Simulation summary

Task: estimate the HSE06 result for Ti2CaBaO6 (space group Pmm2) (-2.4% isotropic strain within the (100) plane).
Answer: computed smallest direct gap 3.566 eV

Task: estimate the PBEsol result for PtIrGe2Si2 (space group R-3m) (+1.2% isotropic strain within the (0001) plane).
Answer: volume 16.7 Å³/atom

Task: estimate the r2SCAN+D3(BJ) result for BiAsTe3 (space group R3m).
Answer: energy of formation -0.10 eV/atom

Task: estimate the PET-OMAD-S (machine-learned potential) result for LiPtLa2Mg4 (space group Amm2).
Answer: energy of formation -0.30 eV/atom

Task: estimate the PBEsol result for Mg3Ag5 (space group C2/m).
Answer: density of states within about 0.2 eV of the Fermi level 0.285 states/eV per atom

Q: What does r2SCAN+rVV10 give for SnSTe (space group P21/m)?
A: The volume is 28.3 Å³/atom.

Q: What does PET-OMat-S (machine-learned potential) give for CrV15 (space group Cmmm)?
A: The volume is 13.3 Å³/atom.

Task: estimate the r2SCAN+D3(BJ) result for AsSb5 (space group Cm) (-2.4% biaxial strain in the (001) plane, other dimensions held).
Answer: density of states within about 0.2 eV of the Fermi level 0.089 states/eV per atom, energy relative to the unstrained cell 8.874 meV/atom and mean in-plane stress, positive in tension -1.929 GPa

Task: estimate the HSE06+D3 result for orthorhombic silicon disulfide (space group Ibam) (-4.5% (010) biaxial strain, out-of-plane dimension fixed).
Answer: mean distance to the nearest neighbour 2.109 Å, shortest distance from Si to its first shell of neighbours 2.109 Å and longest distance from Si to its first shell of neighbours 2.109 Å

Q: What does r2SCAN+rVV10 give for CuIn4O7 (space group C2/m)?
A: The energy of formation is -1.51 eV/atom.

Q: What does PET-MAD-S 1.6 (machine-learned potential) give for KRb2NF6 (space group Fm-3m)?
A: The shear modulus (Hill average) is 19.04 GPa, the Young's modulus (Hill average) is 49.77 GPa, the elastic constant C11 is 91.54 GPa, the elastic constant C12 is 18.66 GPa, the elastic constant C44 is 11.95 GPa and the Poisson's ratio (Hill average) is 0.307.

Q: What does PBEsol give for CdNaI3 (space group R-3)?
A: The volume is 35.6 Å³/atom.

Task: estimate the PBEsol result for SnCaSeO6 (space group P312).
Answer: static permittivity 10.6

Q: What does PBEsol give for Ru7NiV2Si6 (space group Fmm2)?
A: The volume is 12.4 Å³/atom.

Task: estimate the HSE06+D3(BJ) result for ZrSeTe (space group P21/m) (remark: doubtful).
Answer: computed smallest direct gap 0.539 eV

Task: estimate the r2SCAN result for ZrHfS3 (space group C2/m) (+1.6% uniaxial deformation along [100]).
Answer: longest distance from Zr to its first shell of neighbours 2.623 Å and mean transverse strain -0.393 %

Q: What does mBEEF give for PtPd3P (space group C2/m)?
A: The volume is 14.7 Å³/atom.

Q: What does GAM give for Au2CuSn4 (space group C2/m) (remark: doubtful: it includes the strain energy of another functional's geometry)?
A: The energy of formation is 0.12 eV/atom.

Task: estimate the r2SCAN-L result for Ni3Te4 (space group R-3m) (at 10 GPa).
Answer: density of states within about 0.2 eV of the Fermi level 0.661 states/eV per atom

Task: estimate the PBEsol+DMFT result for Cu7LuO12 (space group Im-3).
Answer: largest lasting moment of a d shell in the paramagnet 0.161 μB, largest instantaneous moment of a d shell 0.991 μB and mass enhancement of the quasiparticles 1.366

Q: What does PBEsol give for Mn2InGa (space group P4/mmm) (remark: without LO-TO splitting)?
A: The top optical phonon is 249 cm-1.

Q: What does PBEsol give for Pd6ZrLa (space group P4/mmm) (+0.75% uniaxial deformation along [100])?
A: The volume is 16.8 Å³/atom.

Task: estimate the PBEsol result for B20 AlPt (space group P213) (+1.5% strain along [110], no Poisson relaxation).
Answer: density of states within about 0.2 eV of the Fermi level 0.208 states/eV per atom, energy relative to the unstrained cell 3.047 meV/atom and uniaxial stress, positive in tension 4.359 GPa

Task: estimate the HSE06 result for Ba2C2Cl (space group C2/c).
Answer: computed band gap 0.00 eV